rev-vdW-DF2//r2SCAN+rVV10 predicts that the ligand transfer F* + AlCl(CH3)2 → Cl* + AlF(CH3)2, which hands Cl to a top Ga atom (originally bonded to 3 F and 2 O; already with 2 Cl in place of as many F) on fluorinated β-Ga$_2$O$_3$(010) with 11.6 F/nm² (surface unit cell of 1.37 nm²) (remark: not checked against measurements; other bonds change too; the ligand ends on another atom; the surface is metastable, as it has a lower form) has a reaction energy (from the most strongly bound state found to the separated products) of 1.85 eV.
r2SCAN+rVV10 gives a surface Cu atom (bonded to 9 Cu, and to Cl and Mo of the adsorbate; 0.2 Å above the adsorbate-free surface's top heavy atom; one of 2 alike) beside the adsorbed product of the step MoO2Cl2 → MoOCl2* + O* on clean (111) surface of copper (surface concentration Γ = 1.14 nm⁻²) (remark: not fully relaxed in its magnetic state; the product may have lower forms) a shortest bond length Cu-Cu of 2.48 Å, a longest bond length Cu-Cu of 2.62 Å, a bond length Cu-Cl (to the adsorbate) of 2.45 Å and a bond length Cu-Mo (to the adsorbate) of 3.12 Å.